Simulation summary

We ran HSE06 on a regular Hf atom (as a self-trapping site) near the interface of HfO2/SiO2 on Si0.75Ge0.25(001) strained to Si (0.7 Å into the amorphous SiO2 from interface 2, the first interface of SiO2 with HfO2, at a site bonded to 5 O) (remark: one site in one model; one charge is only metastable; this method missed its lab check; includes rebonding) and found that its vertical level above valence band of Si0.75Ge0.25 (charge -1 to 0) is 0.03 eV, its relaxation energy after the vertical transition (charge -1 to 0) is 1.40 eV and its mass-weighted displacement ΔQ between the charge states (0/-1) is 6.4 amu^½ Å.
We ran HSE06 on r2SCAN geometries on the recoil ejection of F from the surface of hydroxylated monoclinic HfO2(-111) (2.3 terminal and 2.3 bridging OH per nm²) with OH replaced by F at 3.1 per nm² (F atom 1.11 Å below the topmost atom, with 2 F-Hf bonds to the surface, recoil along the outward surface normal, 1.31 nm² cell, 0 K) (remark: not checked against measurements) and found that its frozen-atom removal energy (to take neutral F far away with every atom frozen) is 7.18 eV.
We ran harmonic transition-state theory on optB88-vdW//rev-vdW-DF2 on the reaction H2* → 2 H* on Ru/Si-terminated CsCl-type RuSi(110) precovered with 8.2 Cl per nm² (in-plane cell area 0.97 nm²) (remark: the same calculation in rev-vdW-DF2 missed its lab check on clean surfaces' barriers; the layer rearranges into a higher form than its reference, and a lower one may exist; the layer has a lower arrangement that the search missed; the surface itself rearranges; the search may have missed a lower arrangement of the layer) and found that its log10 of the forward rate constant in s⁻¹ (200 °C) is 3.8, its log10 of the forward rate constant in s⁻¹ (300 °C) is 5.4 and its log10 of the forward rate constant in s⁻¹ (400 °C) is 6.5.
We ran r²SCAN on CdS (P63mc) (wurtzite structure, in shear on (0001) along [1-100], other stresses relaxed) and found that its true shear stress (at 1.4% shear strain) is 0.21 GPa, its true shear stress (at 3.5% shear strain) is 0.52 GPa, its true shear stress (at 7% shear strain) is 1.02 GPa, its true shear stress (at 10.5% shear strain) is 1.48 GPa, its true shear stress (at 14% shear strain) is 1.89 GPa and its true shear stress (at 17.5% shear strain) is 2.22 GPa.